Simulation summary

| compound | symmetry | system | theory | surface energy [J/m2] |
|---|---|---|---|---|
| TaNbAsP | Imm2 | (010) surface, 6.9 Å film | PET-OMAD-S (machine-learned potential) | 2.59 |
| PbSbAsO6 | P312 | (11-20) surface, 10.4 Å film | PET-MAD-S 1.6 (machine-learned potential) | 0.92 |